Simulation summary

BEEF-vdW run on LaBiRuAlO6 (R3) finished: net magnetic moment = 0.10 μB/atom
r²SCAN+rVV10 run on Mo4STe7 (P3m1), -2% uniaxial strain along [0001] (remark: without LO-TO splitting) finished: highest zone-center phonon frequency = 375 cm-1
GGA-PBEsol run on tetragonal Zn₃PdRh₂ (P4/mmm, no. 123) finished: formation energy = -0.46 eV/atom
vdW-DF3-opt1 run on hexagonal CdCsP (P6₃/mmc, no. 194) (remark: doubtful: the gap is so narrow that the bands may be inverted) finished: mean electron effective mass = 0.04 m_e
HSE run on hexagonal InPd (P6/mmm, no. 191) finished: volume = 20.3 Å³/atom
r²SCAN run on rhombohedral BiK₂LiBr₆ (R3, no. 146) finished: volume = 33.1 Å³/atom
PET-MAD-S 1.6 (machine-learned potential) run on monoclinic Mg₂SiGeN₄ (Pc, no. 7) finished: transverse speed of sound in a polycrystal = 5.157 km/s, elastic Debye temperature = 762.0 K
GGA-PBEsol run on tetragonal HfSr₂Se₄ (I4/mmm, no. 139) finished: shear modulus (Hill average) = 21.42 GPa, Young's modulus (Hill average) = 56.83 GPa, elastic constant C11 = 114.1 GPa, elastic constant C12 = 21.27 GPa, elastic constant C13 = 29.75 GPa, elastic constant C33 = 102.2 GPa
r²SCAN run on HgScAu2Si2 (P-6m2) finished: volume = 18.5 Å³/atom
GGA-PBEsol run on Heusler Co₂FeGe (Fm3̄m, no. 225), +2.4% uniaxial strain parallel to [110] finished: density of states within about 0.2 eV of the Fermi level = 1.127 states/eV per atom, mean Fermi velocity = 2.156 10⁵ m/s, spin polarisation near the Fermi level = -66.12 %, largest spin moment on one atom = 2.800 μB, energy relative to the unstrained cell = 4.295 meV/atom, uniaxial stress, positive in tension = 4.990 GPa
GGA-PBEsol run on orthorhombic Ni₅CoNb₂ (C222, no. 21) finished: longitudinal speed of sound in a polycrystal = 6.267 km/s, transverse speed of sound in a polycrystal = 3.240 km/s, elastic Debye temperature = 473.3 K
N12 run on rhombohedral WNbHfC₂ (R3m, no. 160) finished: density of states within about 0.2 eV of the Fermi level = 0.293 states/eV per atom
GGA-PBEsol run on monoclinic Ta₂NbHfC₄ (P2/m, no. 10) (remark: without LO-TO splitting) finished: highest zone-center phonon frequency = 710 cm-1
GAM run on Cu2HgSiSe2S2 (Fmm2) finished: highest zone-centre vibration of the computed cell = 472.9 cm⁻¹, energy of mixing from Cu2HgSiS4 and Cu2HgSiSe4 in the I-42m structure = 3.432 meV/atom
GGA-PBEsol run on AgPt7Ge2 (Cm) finished: shear modulus (Hill average) = 55.86 GPa, Young's modulus (Hill average) = 153.9 GPa, Poisson's ratio (Hill average) = 0.378, longitudinal speed of sound in a polycrystal = 4.117 km/s, transverse speed of sound in a polycrystal = 1.826 km/s, elastic Debye temperature = 243.2 K
rev-vdW-DF2 run on orthorhombic AgIrCu₂ (Pmmm, no. 47) finished: formation energy = 0.20 eV/atom